DFT results

PdPt3Si4 (Pm) / DFT (PBEsol) / electronic DOS in a window of about ±0.4 eV centered on the Fermi energy 0.249 states/eV per atom